Simulation summary

We ran optB88-vdW on B2BaRh3 [P6/mmm] (under biaxial strain of +1% in the (0001) plane) and found that its electronic DOS in a window of about ±0.2 eV centered on the Fermi energy is 0.303 states/eV per atom, its strain energy is 3.123 meV atom⁻¹ and its direction-averaged in-plane stress σip (positive for tension) is 3.565 GPa.
When CsCl-type MnNi is calculated with r²SCAN+SOC, the electronic DOS in a window of about ±0.2 eV centered on the Fermi energy is 0.537 states/eV per atom, the maximum spin magnetic moment on a single atom is 3.854 μ_B and the maximum absolute m_orb over all atomic sites is 0.047 μ_B.